Simulation summary

bare RuO2(110), ordered monolayer of C6H6O (R-OH → RO* + H*, R = phenyl, H* on a surface anion), 5.1 molecules per nm², 2 per cell by rev-vdW-DF2 (remark: this kind of calculation missed its lab check; r2SCAN+rVV10's magnetism here may be an artefact; such changes were mostly too negative; without spin, though the layer may be magnetic) -> change in work function on coating -2.05 eV
rutile SnO2, clean (110) surface, ordered monolayer of the carboxylic acid C7H6O2 (R-COOH → RCOO* + H*, R = phenyl, H* on a surface anion), 3.11 molecules per square nanometre, with 2 in the computational cell by optB88-vdW on rev-vdW-DF2 geometries (remark: this kind of calculation missed its lab check; sensitive to the slab's thickness; such changes were mostly too negative) -> change in work function on coating (the step in the vacuum level, with no band bending) -2.23 eV
bare rutile GeO2(110), ordered monolayer of the carboxylic acid C19H38O2 (R-COOH → RCOO* + H*, R = octadecyl, H* on a surface anion), 2.8 molecules per nm², 1 per cell by optB88-vdW on rev-vdW-DF2 geometries (remark: this kind of calculation missed its lab check; sensitive to the slab's thickness; such changes were mostly too negative) -> change in work function on coating (the step in the vacuum level, with no band bending) -2.52 eV
Al2O3(1-102) (α phase, clean surface), ordered monolayer of the sulfonic acid C8H18O3S (R-SO3H → RSO3* + H*, R = octyl, H* on a surface anion), 4.11 molecules per square nanometre, with 1 in the computational cell by rev-vdW-DF2 (remark: this kind of calculation missed its lab check; such changes were mostly too negative) -> change in work function on coating (the step in the vacuum level, with no band bending) -1.05 eV
uncoated TiC(100) substrate, ordered monolayer of the carboxylic acid C5H10O2 (R-COOH → RCOO* + ½ H2, R = butyl), 3.57 molecules per square nanometre, with 1 in the computational cell by r²SCAN+rVV10 on rev-vdW-DF2 geometries (remark: this kind of calculation missed its lab check; such changes were mostly too negative) -> change in work function on coating -0.31 eV
pristine Ni(111), ordered monolayer of the alkyne C14H26 (R-C≡CH → RCC* + ½ H2, R = dodecyl), 5.5 molecules per square nanometre, with 2 in the computational cell by BEEF-vdW on rev-vdW-DF2 geometries (remark: this kind of calculation missed its lab check; such changes were mostly too negative) -> change in work function on coating -1.33 eV
β-Si3N4(0001) terminated with 6.0 OH nm⁻² and 6.0 NH nm⁻², ordered monolayer of the silanetriol C11H27NO3Si (O-H* + R-Si(OH)3 → O-Si(OH)2R* + H2O, R = 11-aminoundecyl), 2 molecules per square nanometre, with 1 in the computational cell by BEEF-vdW on rev-vdW-DF2 geometries (remark: this kind of calculation missed its lab check; such changes were mostly too negative; the silanes aren't cross-linked) -> change in work function on coating (the step in the vacuum level, with no band bending) -1.33 eV
clean monoclinic ZrO2(-111), ordered monolayer of the thiol C11H25NS (R-SH → RS* + H*, R = 11-aminoundecyl, H* on a surface anion), 2.25 molecules per square nanometre, with 1 in the computational cell by optB88-vdW on rev-vdW-DF2 geometries (remark: this kind of calculation missed its lab check; such changes were mostly too negative) -> change in work function on coating (the step in the vacuum level, with no band bending) -1.38 eV